Calculated properties

crystal, symmetry, theory, P(E_F) [%]
AcInIO6, P312, DFT (r2SCAN), 90
Ba6AuP, P-31c, DFT (r2SCAN), -24
Ba6AuAs, P-31c, DFT (r2SCAN), -15
Y2MgFe, P4/mmm, DFT (r2SCAN), -6